## ruthenium aluminide (RuAl) (Pm-3m), tungsten-for-ruthenium substitution
r2SCAN + defect scattering theory results
remark: not checked against measurements
specific residual resistivity (dilute limit): 6.35 μΩ cm per at.%

## CH$_{3}$CCH* dissociation to CH$_{3}$CC* + H* on the RhAl(110) surface exposing both Al and Rh
harmonic transition-state theory on RPBE//rev-vdW-DF2 results
log10 of the forward rate constant in s⁻¹ at 200 °C: 1.3
log10 of the forward rate constant in s⁻¹ at 300 °C: 3.6
log10 of the forward rate constant in s⁻¹ at 400 °C: 5.2
base-10 logarithm of the per-site reverse rate constant in s⁻¹ at 300 °C and unit coverages: 6.5
log₁₀ of the surface reaction probability per collision from the gas phase at 300 °C: -1.6

## surface reaction TaBr$_{5}$* + SiI$_{3}$* ⟶ TaBr$_{4}$* + SiBrI$_{3}$* on the Si-terminated TaSi$_{2}$(10-12) slab
harmonic transition-state theory on RPBE//rev-vdW-DF2 results
remark: the barrier may be far too high, as the path may not begin at the reactant's lowest pose; only an estimate, as no saddle converged
log10 of the forward reaction rate per site in s⁻¹ at unit coverages and 200 °C: -0.1
log10 of the forward reaction rate per site in s⁻¹ at unit coverages and 300 °C: 2.2
log10 of the forward reaction rate per site in s⁻¹ at unit coverages and 400 °C: 3.8
base-10 logarithm of the per-site reverse rate constant in s⁻¹ at 300 °C and unit coverages: 4.5

## gaseous Ru(allyl)2(CO)2, name: bis(allyl)dicarbonylruthenium
ωB97M-V without VV10//ωB97X-D3(BJ) results
remark: not checked against measurements
orientationally averaged static electronic polarizability: 20.1 Å³